Computed values

| formula | space group | case | theory | remark | result |
|---|---|---|---|---|---|
| cubic Sb5Se8 | F-43m | (001) face, 17.5 Å thick | rev-vdW-DF2 | doubtful: it includes the strain energy of another functional's geometry | surface energy 0.22 J/m2 |
| monoclinic GeSbSe | C2/m | two-dimensional structure, layer count 1 | PBEsol+D3(BJ) | - | electron affinity 4.35 eV |
| diamond (carbon) | - | - | mBJ | - | median energy of the optical transitions 12.07 eV |
| tetragonal Hf5NbIn2 | I4/mmm | - | SG4 | doubtful: it includes the strain energy of another functional's geometry | energy of formation -0.09 eV/atom |